compound & space group & case & method & result \\
\hline
BaSrBiAt & R3m & (11-20) surface, 10.0 Å film & rMS-RPBEl & E_vac − E_VBM 3.33 eV \\
Hf3Sb & I-4 & (110) surface, 15.7 Å film & HSE03 & electronic density of states near the Fermi level (within about 0.2 eV) 0.651 states/eV per atom \\